Simulation summary

Within PET-OMAD-S (machine-learned potential), Cd3Zn3STe5 (Cm) (-0.5% biaxial strain in the (001) plane) is found to have an energy relative to the unstrained cell of 0.423 meV/atom and a mean in-plane stress, positive in tension of -0.451 GPa.
Within DFT-HSE06, a nanosheet of GeBi2Se2Te2 (remark: doubtful: the step to a band edge, which was taken from another method's bands, may not hold here) is found to have a calculated smallest direct gap of 0.625 eV.
LuScAl2O6 (P4/mmm) was studied in SevenNet-0 (machine-learned potential), where its formation energy equals -3.03 eV per atom.
NbTaSi2 (P4/mmm) was studied in DFT-PBE, where its bulk modulus equals 157 GPa.